Simulation summary

Calculations on HT-K2LiAlF6 with DFT (r2SCAN) yield a ratio of bulk modulus to shear modulus of 1.66, a P-wave velocity VP of 5.56 km/s, a transverse elastic wave velocity vt of 3.21 km/s, an average sound speed v_avg of 3.57 km/s, a Debye characteristic temperature of 459 K and a glass limit of κ_lat of 1.2 W m-1 K-1.

Calculations on RbZnInAs2 in #12 with r2SCAN+rVV10 yield a shortest Zn–As distance of 2.53 angstrom, a shortest In–As distance of 2.63 angstrom and a shortest Rb–As distance of 3.46 angstrom.